First-principles data

With PBEsol, we obtain for MnZn12 in Im-3 a net magnetic moment of 0.16 μB/atom.
With PBEsol+SOC, we obtain for CaZrCo2 in P4/mmm a net magnetic moment of 0.14 μB/atom.
With HISS, we obtain for Ni3In in P63/mmc (-0.8% uniaxial strain along [1-100]) (remark: doubtful: the cell isn't fully relaxed) a net magnetic moment of 0.69 μB/atom.
Calculations on BaMnSO in P21/m (+2% (010) biaxial strain, out-of-plane dimension fixed) with AK13 yield a net magnetic moment of 0.00 μB/atom.